At the DFT-r2SCAN level, an In atom (bonded to 4 O; 3.59 Å from the defect) at an O vacancy holding one H (charge -1; as H on metal; the missing O was bonded to 2 In, 1 Ga and 1 Zn; nearest metals Zn at 1.8 Å, Ga at 1.9 Å, In at 2.0 Å, In at 2.6 Å and In at 3.8 Å) in amorphous InGaZnO4 of low density (5.24 g/cm³) (remark: not checked against measurements; a learned potential made the glass; it may ionize in a larger cell; metals trap two of the electrons, and in HSE06 such forms are almost never as stable as charge +1; without the cell's charged background, about 0.2 eV higher per unit of positive charge; with the core hole its sign may differ) shows an In 1s binding energy shift in the initial-state approximation, relative to the In mean in the pristine film of -0.14 eV and an initial-state In 1s core-level shift (CLS) from the same atom's binding energy in the pristine structure of -0.16 eV. According to r2SCAN + Boltzmann transport with a constant relaxation time, Lu5Ir2 (C2/c) (r2SCAN-optimized geometry with lattice parameters b < c < a) (remark: this method missed its lab check on Hall coefficients for a constant mean free path) has a direction-averaged ordinary low-field Hall coefficient R_H at 295 K (negative for electrons) of -6.02 ×10⁻¹⁰ m³/C. According to r2SCAN+rVV10, the reaction Al-O + H2 → Al-H + H-O of one molecule with one Al-O bond in a-Al2O3 (one representative bond, d(Al–O) = 1.78 Å, forming ∠Al–O–Al = 129° and 136°, attacked Al bound to 5 O, leaving O to 3 Al) (remark: a learned potential made the glass; other bonds change too; rough, as the saddle's unstable mode wasn't resolved; the attacked bond doesn't fully break; a higher saddle may lie on the way) has a ZPE correction to the TS energy (relative to the gas-phase molecule and the empty glass) of 0.24 eV. According to DFT-HSE06, diffusion of the O(N)-V(N) complex in wurtzite AlN (P63mc) (path: the lowest for long-range travel within one plane, charge +2) (remark: the pair may not be bound; not checked against measurements) has a diffusion barrier of 4.52 eV. According to RPBE//rev-vdW-DF2, MoBr3 adsorbed on the Mo (321) facet (remark: the same calculation in rev-vdW-DF2 missed its lab check on binding energies; some starts fell apart, so it may be short-lived) has a harmonic free energy of adsorption at 10 Pa and 200 °C of -2.65 eV, a harmonic free energy of adsorption at 10 Pa and 300 °C of -2.36 eV and a harmonic free energy of adsorption at 10 Pa and 400 °C of -2.07 eV. At the HSE06 on r2SCAN+rVV10 geometries level, a freestanding (001)-oriented tetragonal ZrO2 (P42/nmc) thin film with a thickness of 6 cation layers (indices referred to a 3.6 × 3.6 × 5.2 Å cell, 1 × (2 N substituting for 3 O) per 26 Å² surface cell on each side) (remark: not checked against measurements; it may have no barrier to the lower form; only metastable; the k-mesh can miss a band edge) shows a bulk-referenced electron affinity (average of the two surfaces) of 0.99 eV. At the DFT-HSE06 level, a defect pair of the Si vacancy and an O interstitial defect in 4H-SiC (P63mc) (4H polytype, charge -1, spin 1/2, on the hexagonal site of Si, about Cs symmetry, nucleus: Si with 4 C at 1.82 to 1.89 Å, 1.82 Å from the atom with the most spin, mean of 2 alike) shows a N↑ − N↓ in the atom's Voronoi cell of 0.013 electrons, a site-projected net spin of s character (PAW sphere) of -0.004 electrons, a PAW-sphere p spin population of the atom of -0.008 electrons and a d contribution to the site's PAW-sphere spin magnetisation of 0.013 electrons. According to DFT-r2SCAN, an O atom (bonded to 3 Ga; 2.78 Å from the defect) at interstitial H (charge +1; as a hydroxyl; nearest metals Ga at 2.4 Å, Zn at 2.8 Å, In at 2.8 Å, In at 3.4 Å and In at 3.5 Å) in In-Ga-Zn oxide (amorphous, 2:3:1 metal atomic ratio) (remark: such values missed their lab check; a learned potential made the glass) has a ¹⁷O C_Q of 5.45 MHz and a η (EFG) of 0.12. According to B3LYP-D4/C-PCM, the aqueous cleavage of the Ge-H bond of GeH(GeH3)2-H (a cluster model of germanium) by OH⁻ (1 further explicit water, etchant at 1 mol/L, direct path with no adduct) (remark: this method missed its lab check; with so few waters the separated reactants lie too high, so the etchant seems too reactive; ωB97M-V's barriers for Ge and SiGe are far above those from measured etch rates) has a Gibbs energy change at 25 °C on going from the structure at the foot of the ωB97M-V barrier to the one at its top of 102.3 kJ/mol. At the DFT-HSE06 level, Rh incorporated on the Hf sublattice in monoclinic HfO2 (net magnetization 1 μB (q = -2), 0 μB (q = -3), metastable geometry for q = -3) (remark: a lower electronic state was found; one vibration describes it poorly; the host also self-traps holes; such values missed their lab check) shows a full width at half maximum of the emission band at 0 K for hole capture at charge -3 of 0.48 eV. According to DFT-r2SCAN, an O atom (bonded to 1 In, 1 Ga and 1 Zn; 3.00 Å from the defect) at interstitial H (charge +1; as a hydroxyl; nearest metals Ga at 2.4 Å, In at 2.7 Å, In at 2.7 Å, Ga at 2.9 Å and Ga at 3.1 Å) in amorphous In-Ga-Zn oxide (In:Ga:Zn = 4:1:1) (remark: not checked against measurements; a learned potential made the glass; without the cell's charged background, about 0.2 eV higher per unit of positive charge; with the core hole its sign may differ) has an O 1s binding energy shift in the initial-state approximation, relative to the O mean in the pristine film of 0.15 eV and an initial-state O 1s core-level shift (CLS) from the same atom's binding energy in the pristine structure of 0.23 eV. At the DD-PBE0 on HSE06 geometries level, Al incorporated on the In sublattice in bixbyite In2O3 (charge +1, spin 1/2, on the In site with 6 O at a mean 2.19 Å, about C2 symmetry, nucleus: In with 5 O at 2.11 to 2.19 Å, 2.53 Å from the atom with the most spin, mean of 2 alike) shows an indium-115 quadrupole coupling constant eQV_zz/h of -134 MHz and a N↑ − N↓ in the atom's Voronoi cell of 0.000 electrons. According to r2SCAN+rVV10//rev-vdW-DF2, SiCl2SiCl3 on a ScSi(010) surface terminated by both Sc and Si atoms (indexed with c < a < b) (remark: the same calculation in rev-vdW-DF2 missed its lab check; a bond is so stretched that an adsorbate may be little more than its pieces) has a formation energy referenced to gas-phase HCl, SiH4 and H2 of -7.11 eV. According to HISS, substitutional N on the O site near the amorphous Al2O3/bixbyite In2O3(001) interface (in the bixbyite In2O3 region, d = 0.1 Å from interface 1) (remark: one site in one model; the same calculation in HSE06 missed its lab check) has an E(0/-1) − E_V in bixbyite In2O3 of 2.85 eV. At the DD-RSH-CAM level, C incorporated on the Cd sublattice in cubic CdS (F-43m) shows a highest stable charge q of 2 e and a minimum stable charge state of 0.00 e. At the r2SCAN+rVV10//rev-vdW-DF2 level, Al(CH3CH(CH2)CH3)Cp adsorbed on Al-terminated Al3Ta(110) (remark: the same calculation in rev-vdW-DF2 missed its lab check) shows a ΔE_f (vs. Al(s), CH4(g), H2(g)) of 8.24 eV.